Simulation summary

Cl3 Ga1 (C2/m) / vdW-DF-cx / lattice constant a 12.127 Å / lattice constant b 6.945 Å / lattice constant c 7.142 Å / cell angle β 126.23 degrees
cubic Laves phase LaAl2 / PET-MAD, Reuss's bound at 300 K, on a structure that the potential relaxed and DFT didn't / bulk modulus 49 GPa [experiment: bulk modulus 69 GPa]
orthorhombic PdSe2 (Pbca) / BEEF-vdW / energy of formation -0.25 eV per atom
Cr5B3 (I4/mcm) / AM05 / spin moment of Cr 0.00 μB